Simulation summary

## non-crystalline SiCN hydrogenated to 39 at.% H (cell formula Si₃₆N₂₂C₂₈H₅₄), reaction Si-CH3 + H2S → Si-SH + CH4 of one molecule with one Si-CH3 bond, scissile bond of 1.88 Å chosen to give a low-energy transition structure, attacked Si center bearing 1 N and 3 C, departing C bearing 3 H and 1 Si, angled 106°, 112° and 116° from that bond
r²SCAN on r²SCAN+rVV10 geometries results
remark: not checked against measurements; the glass is a bond-switching model
E(pre-reaction complex) − E(empty glass) − E(free molecule): -0.10 eV

## Sr-doped tetragonal (P42/nmc) Hf₀.₇₅Zr₀.₂₅O₂ with Sr on 6.25% of cation sites and compensating vacancies on 3.12% of O sites, stress-free, Hf₂₃Zr₇Sr₂O₆₂ SQS supercell, one configuration
r²SCAN+rVV10 results
remark: the tetragonal cell is distorted, and is tetragonal only on average
calculated density: 9.117 g/cm³
effective infrared-active mode frequency: 256 cm-1

## Ru adatom on a free-standing GaSe monolayer containing a single top-layer Se vacancy, at the global minimum of the potential energy surface
r²SCAN+rVV10 results
height above the mid-plane of the sheet: 0.10 angstrom
Ru Bader charge: -0.70 e
Hirshfeld spin population of Ru, N↑ − N↓: 0.00 μB
M_tot: 0 μB
minimum Ru–Ga distance: 2.38 angstrom
minimum Ru–Se distance: 2.64 angstrom

## amorphous InGaZnO₄ quenched at 270 K/ps, O atom (bonded to 2 In and 1 Ga at 1.86 to 2.26 Å), quenched structure 5, no defects
LAK on r²SCAN geometries results
remark: such values missed their lab check; a learned potential made the glass
¹⁷O quadrupole coupling constant (C_Q): 5.04 MHz

## AlN (wurtzite), Be content 12.5% and Ti content 12.5% of cation sites, fully relaxed, single Al₃₆Be₆Ti₆N₄₈ SQS, single domain
HSE06 results
remark: not checked against measurements
stiffness matrix element C11: 370 GPa
stiffness matrix element C12: 144 GPa
stiffness matrix element C13: 125 GPa
stiffness matrix element C33: 283 GPa
stiffness matrix element C44: 116 GPa

## gas-phase dissociation SiMe2(OSiH3) → SiMe(OSiH3) + CH3
ωB97M-V//ωB97X-D3(BJ) results
remark: not checked against measurements
dissociation energy at 0 K: 2.19 eV

## amorphous oxide with a metal composition of In:Ga:Zn = 1:1:4, Zn atom (bonded to 5 O; to 4 O without the defect; 2.57 Å from the defect) at interstitial H (charge +1; as a hydroxyl; nearest metals Zn at 2.3 Å, Zn at 2.4 Å, Zn at 2.5 Å, Zn at 2.6 Å and In at 2.7 Å)
r²SCAN results
remark: such values missed their lab check; a learned potential made the glass
⁶⁷Zn quadrupolar coupling constant C_Q: 19.6 MHz
asymmetry parameter η of the electric field gradient tensor: 0.74

## K adatom on freestanding h-BN (monolayer) with a four-atom pore, made by removing one N and its three neighbours, with each of the 6 rim atoms capped by a single H
RPBE on r²SCAN+rVV10 geometries results
remark: not checked against measurements
penetration barrier through the sheet from the landing site: 1.71 eV

## amorphous Si₃N₄ surface with 4.3 NH₂ nm⁻² and 4.3 NH nm⁻², reaction N-H* + HfCp(NMe2)3 → N-Hf(C5H5)(NMe2)2* + HNMe2 (HfCp(NMe2)3 = (cyclopentadienyl)tris(dimethylamido)hafnium) at a full inhibitor layer of 1,2,4-triazole (bound by triazole + NH2* → C2H2N3* + NH3; 3.4 per nm²), less one molecule per cell,, 1.16 nm² slab cell, gas phase at 10 Pa
transition-state theory on ωB97M-V//r²SCAN+rVV10 results
remark: not checked against measurements; a lower path may exist; an unconfirmed saddle; its edge-sharing tetrahedra may be unusually reactive; one patch of a glass that a learned potential made; the slab has a lower form; with estimated vibrations
Arrhenius activation energy E_a with the adsorbed state as initial state, T = 250 °C: 1.37 eV
common logarithm of the forward reaction rate coefficient (per second, from the adsorbed state) at 250 °C: -3.6
base-10 logarithm of the reverse rate coefficient in s⁻¹ at 250 °C: 10.6
log10 of the reactive sticking coefficient at 250 °C: -11.2

## gaseous In(O)Me, name: methyloxoindium
binary-encounter-Bethe (BEB) theory on Hartree-Fock orbitals with an ωB97M-V threshold results
remark: not checked against measurements
peak electron-impact total ionization cross section (TICS): 9.27 Å²
electron energy at the peak of the ionisation cross section: 80 eV

## Zr₅Ge₃ (space group P6₃/mcm), r2SCAN-optimized geometry
LAK results
⟨v_F⟩: 4.10 ×10⁵ m/s

## amorphous Al₂O₃ surface with an OH density of 7.2 nm⁻², reaction O-H* + SiH3Cl → O-SiH3* + HCl, 1.11 nm² slab cell, gas phase at 10 Pa
transition-state theory on r²SCAN+rVV10 results
remark: this method missed its lab check on sticking probabilities; a higher saddle may lie on the way; one patch of a glass that a learned potential made; other bonds change too; the saddle may be that of another motion; the slab has a lower form
base-10 logarithm of the reverse rate coefficient in s⁻¹ at 250 °C: 7.2
log10 of the reactive sticking coefficient at 250 °C: -1.8

## C2 on the Si-terminated C49-TiSi₂(021) surface (a < c < b)
rev-vdW-DF2 results
minimum bond length from adsorbed-species carbon to surface silicon: 1.91 angstrom
minimum bond length from adsorbed-species carbon to surface titanium: 2.20 angstrom
d(C–C) in the adsorbate: 1.43 angstrom

## a-SiC:H with 42 at.% H (modeled as Si₄₀C₄₄H₆₀), one Ne atom, site of lowest insertion energy in one supercell, nearest atom of the unperturbed glass 2.37 Å from its center, tightest contact Ne–H 2.42 Å, thermal motion neglected
r²SCAN+rVV10 results
remark: the glass is a bond-switching model
neon partial charge from Bader analysis: -0.03 e
Δr_max of the host atoms: 0.06 angstrom
deformation energy of the glass: 0.01 eV

## amorphous Ga-Zn oxide (Ga:Zn = 5:1), O atom (bonded to 2 Ga and 1 Zn; 3.12 Å from the defect) at interstitial H (charge -1; as H on metal; nearest metals Zn at 1.7 Å, Ga at 1.7 Å, Zn at 3.1 Å, Ga at 3.2 Å and Zn at 3.2 Å)
r²SCAN results
remark: not checked against measurements; a learned potential made the glass; usually not the lowest form at this charge; includes a lasting rearrangement of the glass; without the cell's charged background, about 0.2 eV higher per unit of positive charge; with the core hole its sign may differ
initial-state ΔBE(O 1s) vs. the O mean in the defect-free film: 0.07 eV
O 1s binding energy shift without final-state effects, relative to the same atom in the absence of the defect: 0.05 eV

## MgO:Ba (rock salt, 4 Ba_Mg in 16 f.u.), constant-strain, single-domain values at 0 K for one stress-free quasirandom P1 structure, pseudocubic axes ordered a ≤ b ≤ c
LDA results
remark: the same calculation in r2SCAN+rVV10 missed its lab check; the rock-salt cell is probably only metastable; the rock-salt cell is partly reconstructed; r2SCAN+rVV10 misses the rise in permittivity seen in real (Be,Mg)O films
avg. static dielectric constant κ: 16.2
ε_s along a: 15.3
b-axis static dielectric constant: 13.7
c-axis static κ: 19.6